Calculated properties

formula & space group & case & functional & magnetic moment [μB per atom] \\
\hline
Co-Al compound Co2Al3 & I4/mmm & (001) surface, 14.1 Å thin film & DFT-LDA & 0.2 \\